First-principles data

rVV10 run on 2H-MoTe₂, [11̄00]–[0001] shear strain: +3% finished: E(ε) − E(0) = 1.215 meV/atom, σ_shear = 0.473 GPa
LDA run on Ti₆PtIn (space group Pm3̄, cubic) finished: calculated band gap = 0.00 eV
LDA run on IrRuO4 (space group P-421m), 2 + 2 superlattice finished: ΔE_f = -1.40 eV/atom
evGW@r²SCAN run on Mg2NH (space group R-3m) finished: calculated minimum vertical band gap = 3.609 eV